formula, space group, system, theory, remark, result
an isolated pair of neutral Be and Al atoms, -, "lowest electronic state found, relative to the separate atoms", scalar-relativistic LDA, not checked against measurements, interatomic potential energy U(r) at r = 1.2 Å 11.26 eV; interatomic potential energy U(r) at r = 1.3 Å 7.880 eV; interatomic potential energy U(r) at r = 1.4 Å 5.287 eV; interatomic potential energy U(r) at r = 1.5 Å 3.350 eV; interatomic potential energy U(r) at r = 1.6 Å 1.953 eV; interatomic potential energy U(r) at r = 1.8 Å 0.355 eV
wurtzite-structure AlN containing 6.25 at.% magnesium and 2.08 at.% molybdenum relative to total cations, -, "σ = 0, single SQS configuration, Al₄₄Mg₃MoN₄₈", HSE06, the same calculation in r2SCAN+rVV10 missed its lab check, squared thickness-mode coupling factor k_t² 8.3 %
the reaction CHOH* → COH* + H* on Si-terminated NbSi2(10-12), -, -, r²SCAN+rVV10//rev-vdW-DF2, the same calculation in rev-vdW-DF2 missed its lab check; the surface itself rearranges, activation energy (Ea) relative to the adsorbed reactant state 0.75 eV
low quartz (SiO₂), -, "C–Ge complex (C_O–Ge_Si), charge -1, C1 symmetry, local vibrational mode: the only one, an asymmetric Si-C-Ge stretch, in a phonon gap", r2SCAN, "its lab check passed, but had no case like this", vibrational frequency in the harmonic approximation 1028 cm⁻¹; ω_harm (¹²C → ¹³C at the defect's C) 1002 cm⁻¹
elementary step SiI(CH₃)₃* + * → Si(CH₃)₃* + I* on Cu(111), -, -, r²SCAN+rVV10//rev-vdW-DF2, the same calculation in rev-vdW-DF2 missed its lab check, activation energy (Ea) relative to the adsorbed reactant state 0.65 eV; apparent activation energy relative to the gas-phase reactant -0.20 eV
AlN, P6₃mc, "Se_N at the (10-10) IDB* inversion domain boundary, charge state +1", HSE06 on r²SCAN geometries, not checked against measurements, segregation energy at the site closest to the fault plane (negative = bound) 0.117 eV; segregation energy at the lowest-energy site near the fault (negative = bound) -0.086 eV
interface-adjacent O vacancy in the Al₂O₃/4H-SiC(0001) heterostructure, -, "a-Al₂O₃/4H-SiC(0001) Si-face, interface 1, 5.9 Å into the a-Al₂O₃, site bonded to 3 Al", TASK, one site in one model; shallow levels aren't counted; includes a wider rearrangement of the stack; a lower structure may be missing, stable charge state at the VBM of 4H-SiC 2 e; stable charge q for a Fermi energy at the 4H-SiC conduction-band edge 0.00 e
amorphous phase of In-Ga-Zn-O with 5:1:6 cation stoichiometry, -, "O atom (bonded to 1 In, 1 Ga and 2 Zn; 3.06 Å from the defect) at an O vacancy (charge 0; the missing O was bonded to 3 In and 1 Zn; nearest metals In at 1.5 Å, Zn at 1.8 Å, In at 2.3 Å, In at 2.9 Å and Zn at 3.3 Å)", r2SCAN, not checked against measurements; a learned potential made the glass; with the core hole its sign may differ, "O 1s binding energy shift in the initial-state approximation, relative to the O mean in the pristine film 0.02 eV; defect-induced initial-state shift in the O 1s binding energy of the same atom 0.16 eV"
W(110) (clean surface), -, "full inhibitor layer of FC6H4NH2 (bound by FC6H4NH2 → C6H5NF* + ½ H2), supercell area 1.48 nm², surface density 2.7 molecules per nm²", r²SCAN+rVV10, -, "mean d(N-W) of the bonds to the surface 2.19 Å; mean d(C-W) of the bonds to the surface 2.40 Å; mean Bader (QTAIM) charge of a molecule's largest adsorbed fragment -1.65 e; change in the surface-normal dipole moment per cell compared with the uninhibited surface, positive if its positive end is on the vacuum side 0.93 e Å"
"ZrO₂:Mg (Pca2₁, 3.12% cation-site substitution, 1.56% of O sites vacant for charge balance)", -, "(111)-oriented film at -2% epitaxial strain, biaxial, one Zr₃₁MgO₆₃ special quasirandom structure, uniform switching through the t-phase", r2SCAN, not checked against measurements, energy difference between the reversed and initial states at fixed dopant positions 9.9 meV per formula unit; Ps = ΔP/2 along the c axis 50.5 μC/cm2
hydroxylated α-Al₂O₃(0001) surface with 15.3 bridging OH groups per nm², -, "surface O atom (bonded to H and 2 Al, and to Ru of the adsorbate; donating 2 H bonds to O; level with the adsorbate-free surface's top heavy atom; one of 2 alike) beside the adsorbed product of the step O-H* + RuCp2 → O-Ru(C5H5)* + CpH, surface concentration Γ = 0.73 nm⁻²", r²SCAN+rVV10, the product may have lower forms, oxygen–hydrogen bond length 0.98 Å; O-Al bond length (min) 1.85 Å; longest O-Al bond distance 1.98 Å; O(surface)-Ru(adsorbate) bond distance 2.22 Å; min. donated HB length (H···O) 2.04 Å
"clean (010)-oriented NiSi surface (Pnma convention, b shorter than a and c)", -, "surface Si atom (bonded to 4 Ni and Si, and to O of the adsorbate; 0.1 Å below the adsorbate-free surface's top heavy atom) beside reacted Cr(CO)6 (split into C5CrO5 (on Ni and Si) and CO (on Ni)), surface concentration Γ = 0.89 nm⁻²", RPBE ΔSCF on r²SCAN+rVV10 geometries, "its lab check passed, but had no case like this; the thin slab distorts; the surface is metastable, as it has a lower form; other products may be lower", "Si 2p3/2 core-level binding energy (CLBE, Fermi-level reference, aligned to one measured peak) 100.09 eV; Si 2p3/2 binding energy shift relative to the substrate peak 0.41 eV"
gaseous Mo(NtBu)H, -, name: (tert-butylimido)hydridomolybdenum, ωB97M-V//ωB97X-D3(BJ), a ground state's spin is unsure, Mo 5s contribution to the orbital occupied by the extra electron at the optimized anion geometry 57 %; Mo 4d contribution to the orbital occupied by the extra electron at the optimized anion geometry 37 %; excess-electron orbital RMS radius (optimised anion) 2.1 Å
gaseous AlMe3(NHMe2), -, -, PBE0-D3(BJ), -, dipole moment 4.81 D; HOMO eigenvalue -6.75 eV; calculated HOMO-LUMO separation 6.23 eV; ZPVE 531.3 kJ mol⁻¹; S° at T = 298 K 454 J/(mol K); ω of the strongest IR band (harmonic) 727 cm⁻¹
oxygen-vacancy–nitrogen complex near the interface of an amorphous HfO₂ film on amorphous InGaZn₄O₇, -, "within non-crystalline InGaZn₄O₇, 1.8 Å from interface no. 1", HSE06, one site in one model; a metastable level; the glass itself may hold the carrier; this method missed its lab check, (0/-1) charge transition level above the VBM of amorphous InGaZn₄O₇ 2.05 eV
amorphous phase of In-Ga-Zn-O with 10:1:1 cation stoichiometry, -, "In atom (neighbours O at 2.02, 2.03 and 2.06 Å; H at 1.79 Å; nearest metal Ga at 3.37 Å; 1.79 Å from the defect) at an O vacancy holding one H (charge +1; as H on metal; the missing O was bonded to 3 In; nearest metals In at 1.8 Å, In at 2.2 Å, In at 2.3 Å, In at 3.2 Å and In at 3.6 Å)", HSE06 ΔSCF on r²SCAN geometries, "not checked against measurements; a learned potential made the glass; without the cell's charged background, about 0.2 eV higher per unit of positive charge", XPS chemical shift ΔEb of the In 3d level relative to its mean in the defect-free film 0.69 eV
Ru₂Si, Pnma, "freestanding nanowire (growth direction [100], diameter 0.43 nm), 6 atoms/cell, cell formula Ru₄Si₂", PBEsol on rescaled r²SCAN geometries, not checked against measurements, energy per atom relative to the bulk crystal at 0 K 2.217 eV/atom; excess energy per unit nominal surface area at 0 K 2.99 J/m²
Mo3Si, Pm-3n, "randomly placed Mo atoms on Si sites, 12.0 per 100 lattice sites, or 48% of the Si sites, atoms at rest, averaged over directions", r²SCAN + Kubo-Greenwood on PBEsol geometries, not checked against measurements, residual resistivity ρ0 71.2 μΩ-cm; residual resistivity per unit defect concentration 5.9 μΩ cm per % of sites
Ru(0001) (clean surface), -, "reaction HfCp2Cl2 → Hf(C5H5)2Cl* + Cl* (HfCp2Cl2 = dichlorobis(cyclopentadienyl)hafnium), 1.01 nm² slab cell, gas phase at 10 Pa", transition-state theory on r²SCAN+rVV10, this method missed its lab check on sticking probabilities; a higher saddle may lie on the way; other bonds change too, "log₁₀ of the net reaction rate per surface site (s⁻¹) at 150 °C, side reactions ignored 4.1; log₁₀ of the net reaction rate per surface site (s⁻¹) at 250 °C, side reactions ignored 4.1; log₁₀ of the net reaction rate per surface site (s⁻¹) at 350 °C, side reactions ignored 4.0; log₁₀ of the net reaction rate per surface site (s⁻¹) at 450 °C, side reactions ignored 3.8"
amorphous In-Ga-Zn oxide (In:Ga:Zn = 2:1:1), -, "Zn atom (bonded to 5 O; to 4 O without the defect; 3.73 Å from the defect) at interstitial H (charge -1; as a hydroxyl; nearest metals Ga at 2.5 Å, Ga at 2.6 Å, In at 2.7 Å, In at 2.7 Å and In at 2.8 Å)", r2SCAN, "such values missed their lab check; a learned potential made the glass; metals trap two of the electrons, and in HSE06 such forms are almost never as stable as charge +1; includes a lasting rearrangement of the glass", nuclear quadrupole coupling constant C_Q of ⁶⁷Zn 18.0 MHz; electric-field-gradient (EFG) asymmetry η 0.76
surface decomposition of SiClOH* to SiOH* + Cl* on the Si termination of tetragonal-phase WSi₂(112), -, -, r²SCAN+rVV10//rev-vdW-DF2, the same calculation in rev-vdW-DF2 missed its lab check, activation energy (Ea) relative to the adsorbed reactant state 0.40 eV
transition state of the gas-phase protolysis Ru(C2H5)Cp(CO)2 + HI → RuCpI(CO)2 + C2H6, -, singlet pathway, ωB97X-D3(BJ), -, unsigned imaginary frequency νi 1241 cm⁻¹; Ru–H distance for the extra bond between the two reactants 1.95 Å; order of the additional ruthenium-hydrogen bond between the two reacting species from Mayer analysis 0.19; Hirshfeld group charge Q of the atoms originating from the first reactant 0.37 e
nitrided SiO₂ on the 4H-SiC{0001} faces, -, C atom (bonded to 4 Si at 1.82 to 2.01 Å; 1.8 Å from the defect's centre; 1.2 Å into the 4H-SiC from the interface at the Si face (0001) of 4H-SiC) at a Si dangling bond (backed by three C) (charge +1; 1.1 Å into the 4H-SiC from the interface at the Si face (0001) of 4H-SiC) in a stack, PBEsol ΔSCF on HSE06 geometries, atoms' shifts narrowly missed their lab check; one small model of the interface, "change in the same atom's C 1s binding energy on introducing the defect 0.92 eV; C 1s ΔBE, initial-state part (with defect minus without, same atom) 1.05 eV; core-hole screening contribution to the C 1s shift with respect to the same atom in the absence of the defect -0.13 eV"
Si vacancy on Si-terminated fluorite NiSi2(311), -, most stable bulk-truncated termination, r2SCAN, this method missed its lab check on pure metals' adatoms; a lower form of the defect may exist; this ideal face wouldn't be stable in equilibrium, Em (∥ [0-11]) 0.89 eV; migration barrier perpendicular to [0-11] 1.19 eV
"RuO₄ + H₂O → RuO₃(OH)₂ (addition, gas phase)", -, -, PW6B95-D3(BJ)//ωB97X-D3(BJ), "not checked against measurements; a species has a lower, rearranged form", enthalpy change from reactants to products at 298 K 100.5 kJ mol⁻¹
monoclinic ZrO₂, P2₁/c, "Hᵢ migration, path: the lowest for long-range travel within one plane, charge -1", HSE06, not checked against measurements, "barrier height for migration 1.53 eV; migration volume (positive if pressure raises the barrier) 0.4 Å³; dE_m/dε for in-plane biaxial strain, (001) plane (ε > 0 in tension) 7 meV/%; strain sensitivity of the diffusion (migration) barrier, ∂Em/∂ε, uniaxial stress along [100], tension positive 30 meV/%"
bixbyite In2O3, Ia-3, "Mo on In's site, in its lowest form at each charge", HSE06, not checked against measurements, "lowest principal elastic dipole moment at charge +3 and EF = Ev (positive sign: defect expands the lattice) 0.6 eV; intermediate principal component of the defect elastic dipole in charge state +3, Fermi energy at the valence-band maximum, positive for a defect that expands the host 0.8 eV; largest elastic dipole eigenvalue at charge +3, Fermi energy at the valence-band maximum (positive if the lattice expands) 2.8 eV"
wurtzite-structure AlN containing 4.17 at.% magnesium and 4.17 at.% silicon relative to total cations, -, "zero stress, one Al₄₄Mg₂Si₂N₄₈ special quasirandom structure (SQS), single-domain", LDA, the same calculation in r2SCAN+rVV10 missed its lab check, "piezoelectric coefficient d33 6.0 pm/V; piezoelectric coefficient d31 -2.5 pm/V; piezoelectric coefficient d15 -3.2 pm/V; d33,f (clamped film, along c) 4.48 pm/V"
Si-terminated PtSi(011) bearing a CN adlayer (axes b < a < c), -, surface cell area 1.58 nm², RPBE//rev-vdW-DF2, not checked against measurements, "mean energy of formation per adspecies at a surface density of 0.6 nm⁻², relative to CH₄(g), NH₃(g) and H₂(g) 2.49 eV; mean energy of formation per adspecies at a surface density of 2.5 nm⁻², relative to CH₄(g), NH₃(g) and H₂(g) 2.56 eV; mean energy of formation per adspecies at a surface density of 5.1 nm⁻², relative to CH₄(g), NH₃(g) and H₂(g) 2.64 eV; mean energy of formation per adspecies at a surface density of 10.1 nm⁻², relative to CH₄(g), NH₃(g) and H₂(g) 3.38 eV"
isolated neutral K–Pb atom pair, -, "ΔE = E_pair − ΣE_atom, lowest electronic state identified", scalar-relativistic PBE0, not checked against measurements, interatomic potential energy U(r) at r = 0.7 Å 735.4 eV; interatomic potential energy U(r) at r = 0.8 Å 449.5 eV; interatomic potential energy U(r) at r = 0.9 Å 286.7 eV
"(La + P)-doped rutile TiO₂ (8-f.u. cell, Ti sites substituted with 1 La and 1 P)", -, "minimum-energy configuration among those examined, no residual stress, sp. gr. P1, rutile parent-cell axes (a ≤ b)", r²SCAN+rVV10, this method missed its lab check; the rutile cell is partly reconstructed; undoped rutile TiO2 comes out much too soft, a-axis soft-mode frequency 82 cm⁻¹; wavenumber of the soft transverse optical phonon polarised along b 230 cm⁻¹; ω_soft (E ∥ c) 200 cm⁻¹; soft-mode dielectric strength normalised to the sum over all polar phonons (E ∥ a) 0.20; proportion of the ionic dielectric response along b arising from the soft phonon 0.15; fractional soft-mode contribution to ε_ion along c 0.18
elementary step O₂* → 2O* on Rh(111) with a Cl precoverage of 6.0 × 10¹⁴ atoms/cm², -, surface cell area 1.01 nm², optB88-vdW//rev-vdW-DF2, not checked against measurements, "reaction energy relative to isolated adsorbed species, without coadsorbate interactions -2.05 eV"